| formula | space group | theory | remark | energy of mixing from HfWN2 and ZrWN2 in the P-6 structure [meV/atom] |
|---|---|---|---|---|
| Hf2ZrW3N6 | No. 143 | HSE03 | doubtful: it includes the strain energy of another functional's geometry | 2.209 |